PET-OMAD-S (machine-learned potential) run on In5Te2SeS2 in R-3m, #166 finished: bulk modulus = 52 GPa
MACE-MPA-0 (machine-learned potential) run on B7N5P2 in R3m, #160 finished: bulk modulus = 302 GPa
PET-MAD-S 1.6 (machine-learned potential) run on Ba2Ca3Ag2 in C2/m (remark: doubtful: it relaxed to a cell whose proportions differ from the given one's by over 8%) finished: bulk modulus = 22 GPa
vdW-DF-C09 run on Ca4ZnCdN4 in Cmmm, #65 finished: bulk modulus = 88 GPa
GGA-PBEsol run on Cd2Sn2PSb3 in C2, #5 finished: bulk modulus = 47 GPa
MACE-MPA-0 (machine-learned potential) run on CsRb3Na2As2 in P3m1, #156 finished: bulk modulus = 11 GPa
PET-OMat-S (machine-learned potential) run on Ta4MnNb5Ni2 in C2/m finished: bulk modulus = 185 GPa
GGA-PBEsol run on Ca2Ni2Ge in C2/c, #15 finished: bulk modulus = 68 GPa
MACE-MPA-0 (machine-learned potential) run on BaCaSnP2 in Cmc2_1, #36 finished: bulk modulus = 42 GPa
GGA-PBEsol run on SrCuBi in P4/nmm finished: bulk modulus = 44 GPa
HISS run on Sc4CSe3 in Cmmm, #65 finished: bulk modulus = 102 GPa
PET-OMat-S+D3(BJ) (machine-learned potential) run on W2S3Te in P2/m, #10 finished: bulk modulus = 59 GPa
GGA-PBEsol run on AgSi2P3 in Cm, #8 finished: bulk modulus = 95 GPa
PET-OMAD-S (machine-learned potential) run on Ca5Au4In in P4/mmm finished: bulk modulus = 50 GPa
PET-OMat-S (machine-learned potential) run on Pt5In2Ga in Pbam, #55 finished: bulk modulus = 167 GPa
PET-MAD-S 1.6 (machine-learned potential) run on In2Al2PSb3 in Cm, #8 finished: bulk modulus = 51 GPa
GGA-PBEsol run on ZnCd3Hg2S6 in P1, #1 finished: bulk modulus = 63 GPa
SevenNet-0 (machine-learned potential) run on Ba2Sc2O2Te3 in C2/m, #12 finished: bulk modulus = 34 GPa
MACE-MPA-0 (machine-learned potential) run on Li3AlGa2O6 in Cm, #8 finished: bulk modulus = 84 GPa
HSE run on ScPtGa in P-62m finished: bulk modulus = 136 GPa
PET-OMat-S (machine-learned potential) run on TiPdNiSn in F-43m, #216 finished: bulk modulus = 147 GPa
EAM (force field) run on Ti5Pd in P2/m, #10 finished: bulk modulus = 126 GPa
MACE-MPA-0 (machine-learned potential) run on ScZr2Co in Pnma, #62 finished: bulk modulus = 85 GPa
r²SCAN run on Ni3Cu5 in Cmmm, #65 finished: bulk modulus = 187 GPa